Compound & Case & Theory & Remark & ¹⁷O quadrupolar coupling constant C_Q [MHz] \\
\hline
low-density a-InGaZnO$_4$ (ρ = 5.24 g/cm³) & O atom (bonded to 2 Ga and 1 Zn; 2.57 Å from the defect) at interstitial H (charge -1; as a hydroxyl; nearest metals Ga at 2.4 Å, Zn at 2.5 Å, Ga at 2.6 Å, Zn at 2.6 Å and Zn at 3.0 Å) & LAK on r²SCAN geometries & such values missed their lab check; a learned potential made the glass; metals trap two of the electrons, and in HSE06 such forms are almost never as stable as charge +1; includes a lasting rearrangement of the glass & 4.49 \\